Computed values

Formula  Symmetry  Method  Remark  Result
CrAuS2  R-3m, No. 166  r2SCAN+rVV10  -  hole effective mass in the heaviest direction 0.82 mₑ; energy separation to the next band at the valence band maximum 0.00 eV; minimum CB to CB+1 separation ΔE_min around the CBM 0.56 eV; smallest energy separation to the next band among states near the valence band maximum 0.00 eV
Na2ZrO3  C2/c  r2SCAN+rVV10  -  hole effective mass in the heaviest direction 5.22 mₑ; energy separation to the next band at the valence band maximum 0.09 eV; minimum CB to CB+1 separation ΔE_min around the CBM 0.13 eV; smallest energy separation to the next band among states near the valence band maximum 0.00 eV; splitting between the spin-up and spin-down conduction band minima 0.00 eV; absolute VBM offset between spin channels 0.00 eV
InZnSrP2  R-3m, No. 166  r2SCAN  -  hole effective mass in the heaviest direction 0.685 mₑ; energy separation to the next band at the valence band maximum 0.42 eV; averaged effective mass of the heavier carrier type (electron or hole) 0.28 mₑ
SrLi4N2  I41/amd, No. 141  r2SCAN+rVV10  or more  hole effective mass in the heaviest direction 50 mₑ